First-principles data

With RPBE//rev-vdW-DF2, we obtain for the bond scission of adsorbed SiH(CH3)2 that gives Si(CH3)2* and H* on copper (111) a transition-state energy relative to the adsorbed reactant of 0.37 eV.

With rev-vdW-DF2, we obtain for the reaction Ru(CH3C(CH)CHC(CH2)CH3)(dmpd)* → Ru(dmpd)* + CH3C(CH)CHC(CH2)CH3* on Ru(0001) (dmpd: 2,4-dimethylpentadienyl) (remark: this method missed its lab check) a transition-state energy relative to the adsorbed reactant of 0.51 eV.

Calculations on SiFI2* → SiI2* + F* on the Si-terminated CoSi2(111) surface with r2SCAN+rVV10//rev-vdW-DF2 (remark: the same calculation in rev-vdW-DF2 missed its lab check) yield a transition-state energy relative to the adsorbed reactant of 0.53 eV.

With RPBE//rev-vdW-DF2, we obtain for SiCl2N(CH3)2(a) → N(CH3)2(a) + SiCl2(a), CoSi(100), Co/Si termination a transition-state energy relative to the adsorbed reactant of 0.80 eV.

Calculations on HCO* → CH* + O* on the Si-terminated Mo3Si(110) surface with RPBE//rev-vdW-DF2 yield a transition-state energy relative to the adsorbed reactant of 0.44 eV.

Calculations on the reaction CH3CHCH* → CH2CHCH* + H* on Al-terminated θ-CuAl2(001) with rev-vdW-DF2 (remark: this method missed its lab check) yield a transition-state energy relative to the adsorbed reactant of 1.22 eV.

With rev-vdW-DF2, we obtain for F loss from Ta(NH2)F5* to give Ta(NH2)F4* and F* on the N-terminated (10-11) facet of epsilon-TaN (remark: this method missed its lab check; a bond is so stretched that an adsorbate may be little more than its pieces; the path may not begin at the reactant's pose; the saddle is mainly another motion than the bond's breaking) a transition-state energy relative to the adsorbed reactant of 0.18 eV.

Calculations on Al(CH3)* → Al* + CH3* on Mo(321) with RPBE//rev-vdW-DF2 yield a transition-state energy relative to the adsorbed reactant of 0.20 eV.

With optB88-vdW//rev-vdW-DF2, we obtain for the reaction C2H2* → CHC* + H* on Si-terminated C54-TiSi2(111) (remark: the same calculation in rev-vdW-DF2 missed its lab check) a transition-state energy relative to the adsorbed reactant of 1.75 eV and a transition-state energy relative to the gas-phase reactant of -0.68 eV.

With optB88-vdW//rev-vdW-DF2, we obtain for Ta(C2H4)(CH3)3Cl* → Ta(CH3)3Cl* + C2H4* on Al-terminated Al3Ta(110) (remark: the same calculation in rev-vdW-DF2 missed its lab check; a lower path, on which other bonds change too, may exist) a transition-state energy relative to the adsorbed reactant of 1.39 eV.

With r2SCAN+rVV10//rev-vdW-DF2, we obtain for the reaction Rh(Me-amd)(CO)2* → Rh(CH3NC(CH3)NCH2)(CO)2* + H* on Rh(111) (Me-amd: N,N'-dimethylacetamidinate) (remark: the same calculation in rev-vdW-DF2 missed its lab check; the slab's lower magnetic state isn't used) a transition-state energy relative to the adsorbed reactant of 0.82 eV and a transition-state energy relative to the gas-phase reactant of -3.40 eV.

Calculations on the reaction Rh(acac)3* → Rh(acac)2* + acac* on Si-terminated MnP-type RhSi(011) (axes b < a < c) (acac: acetylacetonate) with RPBE//rev-vdW-DF2 (remark: the path may rise further; only an estimate, as no saddle converged; the reactant is unbound in this method, so this means little) yield a transition-state energy relative to the adsorbed reactant of 0.23 eV.

Calculations on SiClOCH3* → SiOCH3* + Cl* on the Si-terminated TaSi2(10-12) surface with RPBE//rev-vdW-DF2 yield a transition-state energy relative to the adsorbed reactant of 0.13 eV.

With r2SCAN+rVV10//rev-vdW-DF2, we obtain for SiCl2F2* dissociation to SiClF2* + Cl* on Ni-terminated δ-Ni2Si(100) (cell axes ordered b < a < c) (remark: the same calculation in rev-vdW-DF2 missed its lab check) a transition-state energy relative to the adsorbed reactant of 0.30 eV and a transition-state energy relative to the gas-phase reactant of -0.66 eV.

With rev-vdW-DF2, we obtain for the reaction cyclo[CH2CHCHCHCHCH]* → C6H6* + H* on Si-terminated tetragonal MoSi2(112) (remark: this method missed its lab check) a transition-state energy relative to the adsorbed reactant of 0.77 eV.

With r2SCAN+rVV10//rev-vdW-DF2, we obtain for the surface reaction cyclo[CCH(O)CHCHCHCH](a) → CHCHCHCHCCHO(a) on the Ir(211) facet (remark: the same calculation in rev-vdW-DF2 missed its lab check) a transition-state energy relative to the adsorbed reactant of 0.68 eV.